Calculated properties

formula & symmetry & case & theory & work function Φ [eV] \\
\hline
InBi$_{2}$(11-20) surface & P-3m1, #164 & - & r2SCAN+rVV10 & 4.19 \\
NiSn(21-30) surface & P6$_{3}$/mmc, #194 & spin-restricted & r2SCAN & 4.58 \\
CoZn$_{3}$(21-30) surface & P6$_{3}$/mmc, #194 & - & r2SCAN & 4.40 \\
BaAu$_{2}$Bi$_{2}$(103) surface & I4/mmm, #139 & - & r2SCAN+rVV10 & 3.25 \\
AgO(001) surface & P2/c, #13 & - & r2SCAN & 5.65 \\
NiZnAl$_{4}$(111) surface & P4/mmm, #123 & spin-restricted & r2SCAN & 4.29 \\
ScGeTe(001) surface & P4/nmm, #129 & - & r2SCAN & 5.54 \\
HfZrRu2 & Fm-3m & (331) surface & r2SCAN & 3.76 \\
MnB(101) surface & Cmcm, #63 & - & r2SCAN & 4.87 \\
NbMo & Pm-3m & (310) surface & r2SCAN & 3.73 \\
C15 TaV2 & Fd-3m & (210) surface & r2SCAN+rVV10 & 3.87 \\
Pd$_{3}$Pb$_{2}$Sb(10-10) surface & P6$_{3}$/mmc, #194 & - & r2SCAN & 4.24 \\
PbU2O2 & I4/mmm & (101) surface & r2SCAN & 3.59 \\
LiNiSi(101) surface & Pnma, #62 & spin-restricted & r2SCAN & 3.46 \\
CuAl$_{2}$S$_{4}$(211) surface & Fd-3m, #227 & - & r2SCAN & 5.80 \\
Ta5W2Mo2B2 & Cmmm & (111) surface & r2SCAN & 4.59 \\
Nb$_{2}$PdTe$_{6}$(20-1) surface & C2/m, #12 & - & r2SCAN+rVV10 & 4.84 \\
HfTaC$_{2}$(001) surface & I4$_{1}$/amd, #141 & - & r2SCAN & 3.42 \\
Zr$_{3}$Si$_{2}$(111) surface & P4/mbm, #127 & - & r2SCAN & 4.05 \\
La2Al3Th2Si3O5 & R-3m & (01-18) surface & r2SCAN & 3.49 \\
ZrCoGe & Pnma & (210) surface & r2SCAN & 4.17 \\
Sc$_{3}$ON(10-10) surface & R-3, #148 & - & r2SCAN & 3.12 \\
Ca2Cu9Au & P-6m2 & (11-22) surface & r2SCAN & 3.79 \\
Cs$_{2}$ZnPb(0001) surface & P6$_{3}$/mmc, #194 & - & r2SCAN & 1.72 \\